First-principles data

formula	space group	method	ΔH_mix relative to CdHgS2 (I-42d) and CdHgTe2 (I-42d) [meV atom⁻¹]
monoclinic CdHgTeS	Cc	PET-OMat-S (machine-learned potential)	14.58